DFT results

| formula | system | theory | remark | result |
|---|---|---|---|---|
| initially clean asymmetric-dimer Ge(100)-p(2×2) with HF added to a coverage of 6.3 × 10¹⁴ cm⁻² | recoil ejection of HF from the surface, kick along the outward normal to the group HF as a whole, which has no covalent bonds to the surface and whose F is outermost, 1.28 nm² cell at 0 K | r2SCAN molecular dynamics | this method missed its lab check on differences between elements' cohesive energies; may be off, as the trajectory didn't conserve energy well; the threshold for a recoil of one of its atoms alone could be quite different | threshold recoil energy 1.36 eV; recoil threshold energy normalised by the frozen-atom removal energy 1.16 |
| fluorinated monoclinic HfO2(001), with 7.6 bridging F per nm², then modified (added HF: 0.9 per nm²) | recoil ejection of F from the surface, kick along the outward normal to the F atom, which has 1 F-Hf bond to the surface and is outermost, 1.06 nm² cell at 0 K | r2SCAN molecular dynamics | not checked against measurements; the fragment may still share charge with the slab where its flight was stopped | threshold recoil energy 8.02 eV; recoil threshold energy normalised by the frozen-atom removal energy 1.11 |
| HF-modified a-InGaZnO₄ (1.7 HF per nm² added to the bare surface) | recoil ejection of F from the surface, kick along the outward normal to the F atom, which has 1 F-Ga bond to the surface and lies 0.36 Å below the highest atom, 1.16 nm² cell at 0 K | r2SCAN molecular dynamics | not checked against measurements; a learned potential made the glass | threshold recoil energy 6.33 eV; recoil threshold energy normalised by the frozen-atom removal energy 1.12 |
| AlN(0001), with NH2 on three in four of the top Al atoms and NH3 on the rest, then modified (NH2 replaced by Cl: 1.0 per nm²) | recoil ejection of Cl from the surface, kick along the outward normal to the Cl atom, which has 1 Cl-Al bond to the surface and lies 0.22 Å below the highest atom, 1.00 nm² cell at 0 K | r2SCAN molecular dynamics | not checked against measurements; it probably comes clear as an ion, and the cost of making it neutral is counted | threshold recoil energy 6.73 eV; recoil threshold energy normalised by the frozen-atom removal energy 1.26 |
| rearranged form of bare β-Ga2O3(010), then modified (O replaced by 2 Cl: 2.9 per nm²) | recoil ejection of Cl from the surface, kick along the outward normal to the Cl atom, which has 1 Cl-Ga bond to the surface and is outermost, 1.37 nm² cell at 0 K | r2SCAN molecular dynamics | not checked against measurements | threshold recoil energy 4.91 eV; recoil threshold energy normalised by the frozen-atom removal energy 1.21 |
| hydroxylated α-Al₂O₃(0001) with 15.3 bridging OH per nm² | recoil ejection of Al from the surface, kick along the outward normal to the Al atom, which has 6 Al-O bonds to the surface and lies 1.76 Å below the highest atom, 1.37 nm² cell at 0 K | r2SCAN molecular dynamics | not checked against measurements; may be off, as the trajectory didn't conserve energy well; it passes close to another atom | minimum recoil energy for the Al to leave as Al(OH)₃ 7.83 eV |
| (110) face of GaP with no adsorbed species | recoil ejection of Ga from the surface, kick along the outward normal to the Ga atom, which has 3 Ga-P bonds to the surface and lies 0.60 Å below the highest atom, 1.25 nm² cell at 0 K | r2SCAN molecular dynamics | not checked against measurements | threshold recoil energy 6.88 eV; recoil threshold energy normalised by the frozen-atom removal energy 1.08 |
| H-terminated Si₀.₅Ge₀.₅(100)-(2×1) (one H per dimer atom) after addition of 2.4 HCl per nm² | recoil ejection of GeH2 from the surface, kick along the outward normal to the group GeH2 as a whole, which has 2 Ge-Si bonds to the surface and whose Ge lies 3.18 Å below the highest atom, 1.22 nm² cell at 0 K | r2SCAN molecular dynamics | not checked against measurements | threshold recoil energy 6.25 eV; recoil threshold energy normalised by the frozen-atom removal energy 1.35 |
| GaN(101̄0) slab whose top Ga atoms each carry one OH and whose top N atoms each carry one H | recoil ejection of OH from the surface, kick along the outward normal to the group OH as a whole, which has 1 O-Ga bond to the surface and whose O lies 0.48 Å below the highest atom, 0.99 nm² cell at 0 K | r2SCAN molecular dynamics | not checked against measurements; the threshold for a recoil of one of its atoms alone could be quite different | threshold recoil energy 5.12 eV; recoil threshold energy normalised by the frozen-atom removal energy 1.04 |
| initially bare TiN(100), then modified (N replaced by O: 1.4 per nm²) | recoil ejection of O from the surface, kick along the outward normal to the O atom, which has 5 O-Ti bonds to the surface and lies 0.14 Å below the highest atom, 0.71 nm² cell at 0 K | r2SCAN molecular dynamics | not checked against measurements | threshold recoil energy 8.92 eV; recoil threshold energy normalised by the frozen-atom removal energy 1.12 |
| clean Al(111) surface after addition of 4.8 Br/nm² | recoil ejection of Br from the surface, kick along the outward normal to the Br atom, which has 1 Br-Al bond to the surface and is outermost, 0.83 nm² cell at 0 K | r2SCAN molecular dynamics | this method missed its lab check on differences between elements' cohesive energies | minimum recoil energy for the Br to leave as Br₃Al 3.85 eV |